First-principles data

- TiCu2Au [F-43m]: r2SCAN interband part of Im ε(ω) at a photon energy of 3 eV 13, interband part of Im ε(ω) at a photon energy of 5 eV 7.4
- Zn4Ga [R-3m]: r2SCAN interband part of Im ε(ω) at a photon energy of 3 eV 11, interband part of Im ε(ω) at a photon energy of 5 eV 1.6